Simulation summary

Mg₃CdS₃Se (space group Cm); vdW-DF3-opt1; formation enthalpy -1.31 eV/atom
B4P2BiSb (space group P-4m2); HSE; volume 14.9 A^3/atom